{"compound": "scandium chromite", "space_group": "R3c", "system": "(011̄2) surface plane", "method": "DFT-r2SCAN", "surface formation energy [J/m^2]": 1.5}
{"compound": "Mo3S3Br", "space_group": "R-3", "system": "(2-1-13) surface", "method": "DFT-r2SCAN", "surface formation energy [J/m^2]": 0.4}
{"compound": "CInSc₂ MAX phase", "system": "(101̄1) surface plane", "method": "DFT-r2SCAN", "surface formation energy [J/m^2]": 1.3}
{"compound": "Ba₃Ir", "space_group": "P6₃/mcm", "system": "(213̄1) surface plane", "method": "DFT-r2SCAN", "surface formation energy [J/m^2]": 0.3}
{"compound": "NSc₂Zn", "space_group": "P6₃/mmc", "system": "(101̄0) surface plane", "method": "DFT-r2SCAN", "surface formation energy [J/m^2]": 1.0}
{"compound": "YCuSb2", "space_group": "P4/nmm", "system": "(101) surface", "method": "DFT-PBEsol", "surface formation energy [J/m^2]": 0.9}
{"compound": "In₄Lu₃NiRh", "space_group": "P6̄", "system": "(101̄0) surface plane, nonmagnetic calculation", "method": "r2SCAN+rVV10", "surface formation energy [J/m^2]": 1.5}
{"compound": "HgMg₂Se₅Zn₂", "space_group": "C2", "system": "(301̄) surface plane", "method": "DFT-r2SCAN", "surface formation energy [J/m^2]": 0.4}
{"compound": "Al₄P₃Sb", "space_group": "P4̄3m", "system": "(110) surface plane", "method": "DFT-r2SCAN", "surface formation energy [J/m^2]": 0.8}
{"compound": "AlHgSbTe", "space_group": "R3m", "system": "(112̄0) surface plane", "method": "r2SCAN+rVV10", "surface formation energy [J/m^2]": 0.5}
{"compound": "yttrium fluoride", "space_group": "Pm3̄m", "system": "(211) surface plane", "method": "DFT-r2SCAN", "surface formation energy [J/m^2]": 0.8}
{"compound": "MgAg6Cd", "space_group": "Pmm2", "system": "(001) surface", "method": "DFT-r2SCAN", "surface formation energy [J/m^2]": 0.9}
{"compound": "O₈PbSn₃", "space_group": "Immm", "system": "(011) surface plane", "method": "DFT-r2SCAN", "surface formation energy [J/m^2]": 1.3}
{"compound": "YAB (YAl3(BO3)4)", "space_group": "R32", "system": "(01-12) surface", "method": "DFT-r2SCAN", "surface formation energy [J/m^2]": 1.8}
{"compound": "Cu₂Ga₂Se₃Te", "space_group": "C2", "system": "(201̄) surface plane", "method": "DFT-r2SCAN", "surface formation energy [J/m^2]": 0.4}
{"compound": "Mg₃O₆Os", "space_group": "R3̄", "system": "(112̄3) surface plane", "method": "DFT-r2SCAN", "surface formation energy [J/m^2]": 1.2}